Calculated properties

Crystal  Space group  Theory  Remark  Heat of formation [eV atom⁻¹]
Pt3Rh3Al2  Pmmm  PET-OMat-S (machine-learned potential)  -  -0.6
potassium carbodiimide  I4/mmm  PBEsol+D3  -  -0.6
FeMnSe3  Cmc21  DFT-PBEsol  -  -0.3
Co4AuSn5  P4/mmm  WC  doubtful: it includes the strain energy of another functional's geometry  0.1
TiCo4Pt  F-43m  OFR2  doubtful: it includes the strain energy of another functional's geometry  -0.3
Tl4CdHgSe4  P2/m  PET-OMAD-S (machine-learned potential)  -  -0.3
Sc4O3  I4/mmm  OFR2  -  -2.6
Cr2NiPt5  I4/mmm  DFT-r2SCAN  -  -0.3
AgZn2GaS4  Aem2  DFT-HSE06  -  -0.8
Hf3TiP4  P3m1  BEEF-vdW  doubtful: it includes the strain energy of another functional's geometry  -1.2
CsHgZnSe2  Cmme  AM05  doubtful: it includes the strain energy of another functional's geometry  -0.6
Cu7Pb  Fm-3m  vdW-DF2  -  0.3